Simulation summary

r²SCAN run on pentatitanium trisilicide [P63/mcm], N at a vacancy of Si near Si on Ti's site, replacing one 4d Ti atom (remark: probably only metastable against splitting into two defects) finished: distance of the N defect from the nearest ideal Si lattice position = 0.83 angstrom